DFT results

YAG (Y3Al5O12) in Ia-3d, C on O's site by r2SCAN (remark: this charge state isn't settled) => distance from the C atom to its nearest neighbour, O (charge +6) 1.25 Å, displacement of the C atom from the lattice site (charge +6) 2.65 Å